## In3Ga3AlAs7 [R3m]
PBEsol results
lowest optical phonon at the zone centre (negative if imaginary): 27.21 cm⁻¹

## Ti6ZnTe2 [P-62m]
r2SCAN results
remark: doubtful: the average over energy may be far from the value at the Fermi level itself, and can even change the other way
density of states within about 0.2 eV of the Fermi level: 0.676 states/eV per atom